Computed values

[ωB97X-D3(BJ)] gaseous Mo(CO)5(py)⁻, doublet, anion of: pentacarbonyl(pyridine)molybdenum: shortest Mo-C distance (center to ligand) = 1.967 Å, longest Mo-C distance (center to ligand) = 2.047 Å, Mo-N distance = 2.230 Å, smallest C-Mo-C angle = 89 degrees, largest C-Mo-C angle = 178 degrees, smallest C-Mo-N angle = 91 degrees